Ca₂ZnO₂I₂ in C2/m / DFT (r2SCAN) / average distance from the Zn site to its 2 nearest neighbors 1.834 Å
C₂H₆Zn in P2₁/c / HSE06+D3 / average distance from the Zn site to its 2 nearest neighbors 1.938 Å